First-principles data

compound; symmetry; system; functional; γ_surf [J/m²]
PtO2; Pa-3; (001) surface, 9.8 Å film; SevenNet-l3i5 (machine-learned potential); 1.42